With HSE06@PBE, we obtain for monoclinic K3GaSe3 (P2_1/c, monoclinic) a calculated energy band gap of 2.92 eV. With GGA-PBEsol, we obtain for MgGeO3 (R32) (-2.4% biaxial strain in the (0001) plane) a perpendicular strain ε⊥ along the (0001) normal of 1.436 %.